First-principles data

We ran r²SCAN+rVV10 on S2 Sn1 (No. 227) (remark: with most of the surface rearranged) and found that its elongation of the equilibrium shape is 1, its flatness of the equilibrium shape is 1, its mean surface energy of the equilibrium shape is 0.53 J/m², its formation energy of a 5 nm particle is -0.426 eV per atom and its sphericity of the equilibrium shape is 0.98. When Al1 Cd2 Li1 S6 Zn2 (No. 1) is calculated with r²SCAN+rVV10, the density is 3.81 g/cm³, the energy above competing phases is 10 meV/atom and the cohesive energy is 3.55 eV/atom. We ran r²SCAN+rVV10 on Se2S7 (C2) and found that its volume is 29.8 Å³ per atom. When Nb1 O6 Y1 Zr1 (No. 13) is calculated with DFT-r2SCAN, the energy of formation is -3.53 eV per atom. When Dy2 O3 (No. 166) (without spin polarization) is calculated with DFT-r2SCAN, the bulk modulus is 143 GPa. As measured, Dy2 O3 (Ia-3) has a bulk modulus of 150 GPa (293 K). When Be2 Mg1 S3 (No. 9) is calculated with DFT-HSE06, the energy of formation is -1.26 eV per atom. We ran HSE06, as a correction to r²SCAN+rVV10 on the (001) surface of W2Mo7Se4S62 (C2) (against: water) and found that its ionisation energy by HSE06 is 5.90 eV and its electron affinity by HSE06 is 3.53 eV. We ran r²SCAN+rVV10 on As4 Ge1 Na2 Sn3 (No. 160) and found that its density is 5.25 g/cm³, its energy above competing phases is 27 meV/atom, its cohesive energy is 3.18 eV/atom and its states at Fermi level is 0.31 per eV per atom. When the (1 3 1) O4 Sc2 Y1 surface (No. 63) is calculated with DFT-r2SCAN, the surface energy is 1.29 J/m². We ran r²SCAN+D4 on the (0 0 1) C7 Y1 surface (No. 12) and found that its surface energy is 0.23 J/m². When the (051) surface of PtAg2 (Immm) is calculated with r²SCAN+rVV10, the surface energy is 1.51 J/m². We ran a search for hops corrected in HSE06 (with a learned potential, which alone relaxed some or all structures) on MgMoO3 (P-1) (ion: Cu, by: interstitial, directions: 1) (remark: here with no correction for the supercell's size) and found that its migration barrier for interstitial Cu along the easiest path, by HSE06 is 0.69 eV.